Relaxed structures from a DFT study of the reaction Si2H6(g) → SiH3* + SiH3* (dissociative adsorption; SiH3 goes to the Sb atom and SiH3 to the Al atom) at two bonded surface atoms (bare Al and bare Sb) on clean AlSb(110)

They can include metastable forms and reference structures, such as a clean host or a free molecule. Learned potentials proposed many of the starting structures, and made any amorphous part.

A slab (Al30H18Sb30Si2), relaxed in r2SCAN+rVV10 with the first 24 atoms held:
80
Lattice="13.0637 0 0 0 12.3166 0 0 0 27.5" pbc="T T F"
H 2.177 3.626 6
H 6.532 3.626 6
H 10.886 3.626 6
H 2.177 9.784 6
H 6.532 9.784 6
H 10.886 9.784 6
H 0 0.912 6.114
H 4.355 0.912 6.114
H 8.709 0.912 6.114
H 0 7.071 6.114
H 4.355 7.071 6.114
H 8.709 7.071 6.114
Al 0 0 7.404
Al 4.355 0 7.404
Al 8.709 0 7.404
Sb 2.177 4.619 7.404
Sb 6.532 4.619 7.404
Sb 10.886 4.619 7.404
Al 0 6.158 7.404
Al 4.355 6.158 7.404
Al 8.709 6.158 7.404
Sb 2.177 10.777 7.404
Sb 6.532 10.777 7.404
Sb 10.886 10.777 7.404
Al 2.178 2.999 9.544
Al 2.177 9.16 9.546
Al 6.536 9.161 9.55
Al 10.883 9.161 9.55
Sb 4.359 1.467 9.603
Sb 8.709 1.463 9.609
Sb 13.061 1.467 9.603
Al 6.536 3.004 9.553
Al 10.883 3.004 9.553
Sb 4.357 7.624 9.602
Sb 8.709 7.618 9.61
Sb 13.062 7.624 9.602
Al 4.357 6.059 11.736
Al 13.062 6.059 11.735
Sb 2.178 10.698 11.744
Sb 2.178 4.513 11.751
Sb 6.535 4.512 11.772
Sb 10.884 4.512 11.771
Al 8.709 6.068 11.76
Sb 6.539 10.683 11.76
Sb 10.88 10.684 11.761
Al 4.365 12.236 11.752
Al 8.709 12.249 11.773
Al 13.054 12.236 11.751
Sb 4.362 1.484 13.924
Sb 13.056 1.484 13.924
Sb 0.007 7.635 13.878
Sb 4.348 7.636 13.878
Sb 8.71 7.645 13.923
Sb 8.709 1.505 13.952
Al 2.177 3.022 13.995
Al 2.177 9.188 13.968
Al 6.523 9.185 14.002
Al 10.896 9.185 14.002
Al 6.525 3.063 14.054
Al 10.892 3.062 14.053
Al 8.71 5.63 15.619
Al 4.369 11.757 15.579
Al 8.71 11.757 15.587
Al 13.05 11.757 15.58
Al 0.036 5.72 15.696
Al 4.319 5.721 15.695
Sb 2.178 4.293 16.329
Sb 2.178 10.481 16.33
Sb 6.512 4.386 16.393
Sb 10.906 4.385 16.392
Sb 6.533 10.471 16.364
Sb 10.886 10.471 16.364
H 0.413 7.247 17.027
H 3.945 7.251 17.025
Si 1.004 7.291 18.423
Si 3.356 7.288 18.423
H 0.468 8.527 19.042
H 0.48 6.099 19.135
H 3.876 6.089 19.125
H 3.897 8.518 19.05

A slab (Al30H18Sb30Si2), relaxed in r2SCAN+rVV10 with the first 24 atoms held:
80
Lattice="13.0637 0 0 0 12.3166 0 0 0 27.5" pbc="T T F"
H 2.177 3.626 6
H 6.532 3.626 6
H 10.886 3.626 6
H 2.177 9.784 6
H 6.532 9.784 6
H 10.886 9.784 6
H 0 0.912 6.114
H 4.355 0.912 6.114
H 8.709 0.912 6.114
H 0 7.071 6.114
H 4.355 7.071 6.114
H 8.709 7.071 6.114
Al 0 0 7.404
Al 4.355 0 7.404
Al 8.709 0 7.404
Sb 2.177 4.619 7.404
Sb 6.532 4.619 7.404
Sb 10.886 4.619 7.404
Al 0 6.158 7.404
Al 4.355 6.158 7.404
Al 8.709 6.158 7.404
Sb 2.177 10.777 7.404
Sb 6.532 10.777 7.404
Sb 10.886 10.777 7.404
Al 2.175 3.002 9.548
Al 2.178 9.16 9.549
Al 6.531 9.159 9.546
Al 10.886 9.161 9.55
Sb 4.354 1.466 9.604
Sb 8.71 1.465 9.605
Sb 13.062 1.464 9.605
Al 6.533 3.003 9.55
Al 10.887 3.004 9.55
Sb -0.001 7.623 9.607
Sb 4.354 7.621 9.603
Sb 8.71 7.622 9.607
Al 4.353 6.062 11.742
Sb 2.174 4.518 11.756
Sb 6.534 4.518 11.762
Sb 10.887 4.518 11.763
Al 0 6.073 11.756
Al 8.71 6.07 11.755
Sb 2.176 10.684 11.757
Sb 6.531 10.682 11.752
Sb 10.883 10.679 11.761
Al 4.354 12.236 11.754
Al 8.707 12.233 11.755
Al 13.06 12.231 11.753
Sb 0.003 1.482 13.922
Sb 4.358 1.5 13.917
Sb 8.703 1.489 13.922
Sb 0.003 7.644 13.926
Sb 4.351 7.632 13.89
Sb 8.706 7.642 13.922
Al 2.175 3.044 14.014
Al 10.887 3.032 14.016
Al 6.534 3.056 14.03
Al 2.188 9.191 14.002
Al 6.521 9.185 13.991
Al 10.886 9.189 14.009
Al 8.698 5.609 15.596
Al 13.06 5.603 15.59
Al 0 11.761 15.585
Al 4.358 11.777 15.572
Al 8.717 11.761 15.577
Al 4.343 5.746 15.739
Sb 6.531 10.488 16.339
Sb 2.173 4.333 16.356
Sb 10.88 4.332 16.363
Sb 6.519 4.352 16.373
Sb 2.189 10.493 16.356
Sb 10.889 10.482 16.366
H 4.37 7.165 17.104
H 2.415 7.294 18.493
Si 3.884 7.125 18.551
H 4.227 5.773 19.052
H 4.58 10.144 19.332
H 6.459 8.618 19.635
Si 4.994 8.791 19.765
H 4.598 8.584 21.184

A slab (Al30H18Sb30Si2), relaxed in r2SCAN+rVV10 with the first 24 atoms held:
80
Lattice="13.0637 0 0 0 12.3166 0 0 0 27.5" pbc="T T F"
H 2.177 3.626 6
H 6.532 3.626 6
H 10.886 3.626 6
H 2.177 9.784 6
H 6.532 9.784 6
H 10.886 9.784 6
H 0 0.912 6.114
H 4.355 0.912 6.114
H 8.709 0.912 6.114
H 0 7.071 6.114
H 4.355 7.071 6.114
H 8.709 7.071 6.114
Al 0 0 7.404
Al 4.355 0 7.404
Al 8.709 0 7.404
Sb 2.177 4.619 7.404
Sb 6.532 4.619 7.404
Sb 10.886 4.619 7.404
Al 0 6.158 7.404
Al 4.355 6.158 7.404
Al 8.709 6.158 7.404
Sb 2.177 10.777 7.404
Sb 6.532 10.777 7.404
Sb 10.886 10.777 7.404
Al 6.533 3.002 9.549
Al 10.886 3.004 9.549
Al 2.178 9.16 9.548
Al 6.531 9.16 9.548
Al 10.887 9.161 9.549
Sb -0.001 1.464 9.605
Sb 4.354 1.466 9.605
Sb 8.71 1.464 9.605
Al 2.176 3.003 9.55
Sb 0 7.622 9.606
Sb 4.354 7.622 9.603
Sb 8.709 7.623 9.607
Al 4.354 6.065 11.744
Sb 2.175 4.518 11.761
Sb 6.533 4.519 11.758
Sb 10.886 4.52 11.761
Al 0 6.071 11.754
Al 8.708 6.072 11.755
Sb 2.178 10.681 11.756
Sb 6.531 10.683 11.756
Sb 10.888 10.679 11.76
Al 0.001 12.232 11.754
Al 4.353 12.235 11.754
Al 8.711 12.23 11.752
Sb 0.005 1.489 13.921
Sb 4.352 1.495 13.919
Sb 8.705 1.485 13.918
Sb 0.003 7.646 13.92
Sb 4.357 7.633 13.893
Sb 8.707 7.644 13.923
Al 6.532 3.044 14.016
Al 10.886 3.032 14.011
Al 2.177 3.05 14.025
Al 2.188 9.19 14.003
Al 6.523 9.191 14.001
Al 10.886 9.192 14.01
Al 0.002 5.613 15.59
Al 8.707 5.606 15.588
Al 4.35 11.772 15.577
Al 8.711 11.762 15.579
Al 13.061 11.763 15.579
Al 4.363 5.731 15.725
Sb 2.181 4.349 16.366
Sb 6.535 4.331 16.358
Sb 10.888 4.331 16.359
Sb 2.178 10.488 16.356
Sb 6.525 10.493 16.353
Sb 10.885 10.487 16.363
H 4.326 7.098 17.127
H 6.32 7.325 18.445
Si 4.847 7.226 18.556
H 4.266 8.514 19.008
H 4.585 4.138 19.357
Si 4.123 5.44 19.887
H 2.644 5.465 19.991
H 4.708 5.668 21.234
